DFT results

In0.125Al0.6875Ga0.1875N/Ga0.1875Al0.8125N heterojunction, pseudomorphic on GaN(0001) by HSE06+SOC (remark: the electron barrier from the first layer into the second missed its lab check) → calculated first layer's gap 3.979 eV
In0.3125Al0.5625Ga0.125N/GaN heterojunction, pseudomorphic on GaN(0001) by HSE06+SOC (remark: the electron barrier from the first layer into the second missed its lab check) → calculated first layer's gap 2.989 eV
Sn0.09375Si0.90625/Ge heterojunction, pseudomorphic on Si0.25Ge0.75(001) by HSE06+SOC (remark: the electron barrier from the first layer into the second missed its lab check) → calculated first layer's gap 0.804 eV